Calculated properties

We ran DD-r²SCAN on a phosphorus vacancy in zinc-blende GaP (F-43m, no. 216) (net spin 1 μB at charge 0 and 0 μB at charge -1) (remark: one charge is never the lowest (negative U); one vibration describes it poorly; such values missed their lab check) and found that its dimensionless Huang–Rhys coupling constant S for the defect relaxing in charge state 0 from its charge -1 geometry is 52, its effective vibrational energy ħΩ of the charge 0 state along the 0/-1 configuration coordinate is 10 meV, its dimensionless Huang–Rhys coupling constant S for the defect relaxing in charge state -1 from its charge 0 geometry is 51, its effective vibrational energy ħΩ of the charge -1 state along the 0/-1 configuration coordinate is 16 meV, its full width at half maximum of the emission band at 0 K for electron capture at charge 0 is 0.15 eV and its spectral width of the emission at T = 0 K (h⁺ capture, initial q = -1) is 0.14 eV. When the short-circuited Pt/BaTiO3/Pt heterostructure (tetragonal P4mm film, all layers (001)-oriented) (17 cation planes thick, ending in TiO2, fcc Pt strained to fit the film, abrupt single-domain model, with Al in place of all the outermost cations at its top interface, polarized toward the top interface, reached by spontaneous reversal from the opposite polarity) is calculated with r²SCAN+rVV10 (remark: not checked against measurements; carriers spilled into the film in r2SCAN+rVV10, so barriers and fields reflect a pinned band edge, not the interface), the out-of-plane electric field Ez inside the film (negative if antiparallel to P) is -1.6 MV/cm.